Computed values

Task: estimate the DFT-LDA result for CrP2 (P-6m2, #187).
Answer: c44 102.9 GPa, Poisson's ratio (Voigt–Reuss–Hill average) 0.271, speed of sound (longitudinal, polycrystalline) 7.640 km s⁻¹, S-wave velocity of the polycrystalline material 4.281 km s⁻¹ and Debye characteristic temperature from elastic data 592.5 K

Q: What does PET-MAD-S 1.6 (machine-learned potential) give for Ir3Sc2Ti2 (R-3m, #166)?
A: The c44 is 77.50 GPa, the Poisson's ratio (Voigt–Reuss–Hill average) is 0.298, the speed of sound (longitudinal, polycrystalline) is 4.662 km s⁻¹, the S-wave velocity of the polycrystalline material is 2.501 km s⁻¹ and the Debye characteristic temperature from elastic data is 320.1 K.

Q: What does EAM (force field) give for Ag2Au5Mg (I4/mmm, #139)?
A: The c44 is 44.32 GPa, the Poisson's ratio (Voigt–Reuss–Hill average) is 0.398, the speed of sound (longitudinal, polycrystalline) is 3.422 km s⁻¹, the S-wave velocity of the polycrystalline material is 1.407 km s⁻¹ and the Debye characteristic temperature from elastic data is 183.8 K.

Task: estimate the r²SCAN result for Al2Bi3Ga (P3m1, #156).
Answer: c44 22.09 GPa, Poisson's ratio (Voigt–Reuss–Hill average) 0.262, speed of sound (longitudinal, polycrystalline) 3.458 km s⁻¹, S-wave velocity of the polycrystalline material 1.963 km s⁻¹ and Debye characteristic temperature from elastic data 204.3 K

Q: What does PET-OMat-S (machine-learned potential) give for RhNi5Cu4 (P4/mmm)?
A: The c44 is 116.3 GPa, the Poisson's ratio (Voigt–Reuss–Hill average) is 0.319, the speed of sound (longitudinal, polycrystalline) is 5.485 km s⁻¹, the S-wave velocity of the polycrystalline material is 2.829 km s⁻¹ and the Debye characteristic temperature from elastic data is 417.7 K.

Task: estimate the CHGNet 0.3.0 (machine-learned potential) result for F6GaNiTl (P312, #149).
Answer: c44 6.62 GPa, Poisson's ratio (Voigt–Reuss–Hill average) 0.368, speed of sound (longitudinal, polycrystalline) 3.070 km s⁻¹, S-wave velocity of the polycrystalline material 1.403 km s⁻¹ and Debye characteristic temperature from elastic data 184.6 K

Q: What does PET-OMat-S (machine-learned potential) give for NbSbTi2 (P4/mmm, #123)?
A: The c44 is 55.39 GPa, the Poisson's ratio (Voigt–Reuss–Hill average) is 0.306, the speed of sound (longitudinal, polycrystalline) is 5.303 km s⁻¹, the S-wave velocity of the polycrystalline material is 2.805 km s⁻¹ and the Debye characteristic temperature from elastic data is 354.4 K.

Task: estimate the MACE-MPA-0 (machine-learned potential) result for As7BGa6 (R3m, #160).
Answer: c44 31.22 GPa, Poisson's ratio (Voigt–Reuss–Hill average) 0.283, Vickers hardness predicted by an empirical model 5.345 GPa, speed of sound (longitudinal, polycrystalline) 4.802 km s⁻¹, S-wave velocity of the polycrystalline material 2.643 km s⁻¹ and Debye characteristic temperature from elastic data 311.5 K

Task: estimate the rev-vdW-DF2 result for S8TiVZr2 (P-3m1, #164).
Answer: c44 14.55 GPa, maximum local spin moment 1.099 Bohr magnetons and Poisson's ratio (Voigt–Reuss–Hill average) 0.210

Task: estimate the CHGNet 0.3.0 (machine-learned potential) result for FeNi3 (I4/mmm, #139).
Answer: c44 63.85 GPa, Poisson's ratio (Voigt–Reuss–Hill average) 0.345, speed of sound (longitudinal, polycrystalline) 4.536 km s⁻¹, S-wave velocity of the polycrystalline material 2.205 km s⁻¹ and Debye characteristic temperature from elastic data 332.2 K
As measured, FeNi3 (phase not stated) has a Debye temperature of 400 K (calorimetric, approximate value, specific heat).

Task: estimate the WC result for FIRb (I4/mmm, #139).
Answer: c44 1.74 GPa

Q: What does PET-OMAD-S (machine-learned potential) give for Se2TeZn3 (P31m, #157)?
A: The c44 is 21.31 GPa, the Poisson's ratio (Voigt–Reuss–Hill average) is 0.303, the speed of sound (longitudinal, polycrystalline) is 4.052 km s⁻¹, the S-wave velocity of the polycrystalline material is 2.154 km s⁻¹ and the Debye characteristic temperature from elastic data is 247.8 K.